Calculated properties

Crystal & Case & Method & Remark & IR intensity per cell summed over both in-plane directions [km/mol] \\
\hline
low-cristobalite SiO$_2$(101) (single-silanol coverage: 4.9 nm⁻²) & band of the O-H stretch of weakly hydrogen-bonded OH bonded to Si (the 3rd highest in wavenumber of 3 such; one mode per cell) at the reacting site after the step Zr-O-H* + HfCl4 → Zr-O-HfCl3* + HCl (earlier: ZrCl4 binds at O-H and loses Cl as HCl, then H2O replaces the grafted group's Cl with OH, releasing HCl (three times)), computational cell 1.6 nm² in area & DFT-PBEsol & not checked against measurements; the product may have lower forms; rough, from few k-points & 280 \\